Calculated properties

1. 4H-SiC (P63mc) with Ge on 0.781% of the C sites (3.8×10²⁰ cm⁻³), periodic array of neutral dopants, site beside 4 Si (quasi-cubic), at the undoped r2SCAN lattice, site symmetry 3m, no spin-orbit coupling: TASK on r2SCAN geometries (remark: not checked against measurements; another form is close in energy, and other methods may prefer it) number of itinerant carriers in the host bands per dopant 0.00
2. Si3Ge (P-4m2) with N on 6.25% of the Ge sites (7.5×10²⁰ cm⁻³), ordered alloy, periodic array of neutral dopants, at the undoped r2SCAN lattice, site symmetry m, no spin-orbit coupling: LAK on r2SCAN geometries (remark: not checked against measurements; another form is close in energy, and other methods may prefer it; one dopant per cell can't show mixed charge states) number of itinerant carriers in the host bands per dopant 0.00